Calculated properties

compound, symmetry, case, theory, remark, result, measured
RbReCl₆, R3̄, -, r2SCAN, -, net spin moment 0.25 μB/atom, -
ordered Rb₀.₅Na₀.₅ZnSb, P3̄m1, -, r2SCAN, -, m_h* (harmonic average over directions) 0.137 m0, -
GaBi₃Se₃Te₃, Pm, -, r²SCAN+rVV10, -, mass per unit volume 7.180 g/cm3; mean nearest-neighbor separation 2.815 Å; length of lattice vector a 7.288 Å; length of lattice vector b 4.153 Å; length of lattice vector c 10.27 Å; cell angle beta (conventional cell) 101.6 °, -
In5PAs2Sb2, C2/m, +4.5% shear strain between [001] and [010], r2SCAN, without LO-TO splitting, ω_max(Γ) 216 cm^-1, -
Cd₃In₂GaP₃Se₃, Cm, at p = 3 GPa, HSE06, -, calculated min. direct gap 1.638 eV, -
ordered Cd₀.₈Hg₀.₂S₀.₂Se₀.₈, R3m, biaxially strained by -0.8% in the (0001) plane, r2SCAN, without LO-TO splitting, ω_max(Γ) 275 cm^-1, -
KNaAsH, P3m1, -, r²SCAN+D3(BJ)-ATM, without LO-TO splitting, ω_max(Γ) 1986 cm^-1, -
GeSe₂, I4/mcm, -, rMS-RPBEl, -, average volume per atom 22.5 Å3/atom, -
W₂N, Pmmn, -, LDA, -, average volume per atom 11.8 Å3/atom, -
ordered Cd₀.₈Hg₀.₂Se, R3m, at p = 8 GPa, HSE06, -, average volume per atom 25.8 Å3/atom, -
Cs2Li2TiTe4, C222, -, LDA, -, m_h* (harmonic average over directions) 0.558 m0, -
MgTiCu₄In₂, P4/mmm, -, HSE06, -, average volume per atom 15.5 Å3/atom, -
Ti₂ZnSn, P4/mmm, -, AM05, -, mean density of states in a window of roughly ±0.2 eV centred on E_F 1.013 states/eV per atom; Fermi velocity averaged over the Fermi surface 2.636 10⁵ m/s, -
MgSnO₃, P2₁/m, biaxially strained by +3% in the (001) plane, MACE-MPA-0+D3(BJ) (machine-learned potential), -, average volume per atom 14.2 Å3/atom, -
MgCdGe2P4, I-4, -, GLLB-SC, -, m_h* (harmonic average over directions) 0.324 m0, -
ordered TaIn₀.₅Al₀.₅, I4̄m2, -, SCAN, -, formation enthalpy 0.03 eV per atom, -
CdHgZn6Se8, P3m1, -, PBEsol, doubtful: the gap is so narrow that the bands may be inverted, electron effective mass 0.05 m0, -
Cd₃BeN₂O, P4/mmm, lattice fixed to that of Ca₃BeN₂O, HSE06, -, calculated E_g 0.00 eV, -
ReO3-type CaZrF₆, -, -, AM05, -, average volume per atom 19.1 Å3/atom, -
Sc₂SbAsO₆, R3m, -, HSE06, -, calculated min. direct gap 5.268 eV, -
GaN, R3m, at 7.5 GPa, r2SCAN, -, lowest zone-center optical phonon frequency (negative if imaginary) 89.62 cm^-1; ε_∞ (isotropic average) 5.324; isotropically averaged refractive index n(λ → ∞) 2.308; optical birefringence (extraordinary minus ordinary) 0.015, "GaN (P63mc) at ambient pressure: refractive index = 2.6 (near the band-gap wavelength); GaN (hexagonal, P63mc) at ambient pressure: electronic permittivity = 5.35 (298 K)"
Ru3NiAl4, Pmmm, -, WC, -, mean density of states in a window of roughly ±0.2 eV centred on E_F 0.537 states/eV per atom, -
LaAuCuGa, R3m, -, MACE-MPA-0 (machine-learned potential), -, lowest zone-center optical phonon frequency (negative if imaginary) 68.45 cm^-1, -
ordered Si₀.₅Ge₀.₂₅Sn₀.₂₅, P3m1, -, optB88-vdW, -, average volume per atom 24.7 Å3/atom, -